First-principles data

AuSn₄Te₂Se (P2/m, #10) by r2SCAN+rVV10 → optical reflectivity R at 450 nm 69 %, optical reflectivity R at 550 nm 69 %, optical reflectivity R at 633 nm 67 %, optical reflectivity R at 650 nm 67 %
SmTbY₂N₄ (P2/m, #10) by r²SCAN → minimum Y–N interatomic distance 2.45 Å, minimum Tb–N interatomic distance 2.48 Å, minimum Sm–N interatomic distance 2.49 Å
CrTiCl₆ (C2/c, #15) by r2SCAN+U+rVV10 → ΔHf -1.66 eV atom⁻¹
NaMn3(HPO4)2(PO4) (C2/c) by r2SCAN+U → average net Bader charge per Na atom 0.90 e, average net Bader charge per Mn atom 1.61 e, average net Bader charge per H atom 0.67 e, average net Bader charge per P atom 3.87 e, average net Bader charge per O atom -1.56 e